First-principles data

wurtzite CdS [P63mc], +1% uniaxial strain along [0001]
functional: B3PW91
calculated direct gap E_g,dir: 2.482 eV
lab value: unstrained CdS (greenockite, P63mc): band gap 2.4 eV

Ga4PAs2Sb [P-4m2]
functional: r2SCAN+D3(BJ)
calculated direct gap E_g,dir: 0.833 eV

AuAlS₂ [P3m1], fixed AgAlS₂ cell
functional: LDA
calculated direct gap E_g,dir: 1.360 eV

Pb₂HgSn₃Se₆ [C2/m], uniaxial strain ∥ [010]: -3%, transverse dimensions constant
functional: r2SCAN
remark: doubtful: the gap is so narrow that the bands may be crossed or inverted
calculated direct gap E_g,dir: 0.515 eV

Cd₂HgS₂Te [Imm2], +3% biaxial (010) strain at constant perpendicular cell length
functional: HSE06
calculated direct gap E_g,dir: 0.809 eV
energy relative to the unstrained structure: 17.74 meV per atom
mean in-plane normal stress in the tension-positive convention: 3.115 GPa

chalcopyrite ZnSnAs2 [I-42d], -0.5% biaxial strain in the (001) plane
functional: HSE06
calculated direct gap E_g,dir: 0.679 eV
energy relative to the unstrained structure: 0.395 meV per atom
mean in-plane normal stress in the tension-positive convention: -0.489 GPa
lab value: unstrained ZnSnAs2 (I-42d): band gap 0.7 eV

B1 ZnO, uniaxially strained by +0.75% along [001]
functional: QSGW
calculated direct gap E_g,dir: 4.795 eV
lab value: unstrained ZnO (P63mc): band gap 3.2 eV (bulk)

Ca₆S₅Se [C2/m], uniaxially strained by -3% along [100]
functional: GW (G0W0 from PBEsol)
calculated direct gap E_g,dir: 4.426 eV